DFT results

When a (100)-oriented Ta₂W surface in Fmmm, no. 69 (6.4 Å thick film) is calculated with GGA-PBEsol, the surface energy is 3.57 J/m². When a (11-20)-oriented CdZnSSe surface in R3m, no. 160 (4.1 Å thick film) is calculated with GGA-PBE, the ionization potential is 5.98 eV. We ran WC on a neutral Ga vacancy defect in Cu₂GaAlO₄ in P-3m1, no. 164 (cell size N_atoms = 32) and found that its net spin moment of the cell is 3 μB and its largest spin moment on one atom is 0.197 μB. When C substituting for N (next to 6 Ti) in HfZr₂Ti₂N₅ in R-3m, no. 166 (x_C = 6.67%) is calculated with revPBE, the density of states within about 0.4 eV of the Fermi level is 0.339 states/eV per atom. We ran GGA-PBEsol on Sn substituting for Al (site 1 of 3) in GaAl₂P₃ in C222, no. 21 (substituted fraction x = 1/8) and found that its lattice constant a is 5.500 Å, its lattice constant b is 16.43 Å, its lattice constant c is 5.507 Å, its mean distance from the doped site to its 4 nearest neighbours is 2.536 Å and its change in volume per atom is 1.808 %. When a (010)-oriented TiRuO₄ surface in Cmmm, no. 65 (9.9 Å thick film) is calculated with HSE (remark: doubtful: this k-mesh is coarse for a metal), the work function is 5.99 eV. When a (100)-oriented β-gallia surface (17.9 Å thick film) is calculated with HSE06@PBE, the ionization potential is 8.39 eV. We ran GGA-PBEsol on Co₂PtCu₂Al₅ in P4mm, no. 99 and found that its density of states within about 0.4 eV of the Fermi level is 0.395 states/eV per atom, its spin polarisation near the Fermi level is 2.05 % and its largest spin moment on one atom is 0.408 μB.